First-principles data

a Si dangling bond (backed by three N) near the interface of SiO2 on Si3N4 (model 2), 5.4 Å into the amorphous Si3N4 from interface 1 by HSE06 (remark: one site in one model; a metastable level; the defect moves or rebonds away from this site; this method missed its lab check; includes rebonding) => vertical level above valence band of amorphous Si3N4 (charge 0 to -1) 4.17 eV, mass-weighted displacement ΔQ between the charge states (0/-1) 7.1 amu^½ Å